Calculated properties

compound & system & functional & remark & free energy of reaction ΔG$_r$ (T = 25 °C) [kJ/mol] \\
\hline
Si(OH)$_3$(OS(O)$_2$(OH)) + H$_2$O$_2$ → H$_2$SO$_4$ + Si(OH)$_3$(OOH) (in water) & purely implicit solvation in pure water, undissociated molecules at 1 M & PBE0-D3(BJ)/SMD//B3LYP-D4 & checked against only a few measurements & 10.8 \\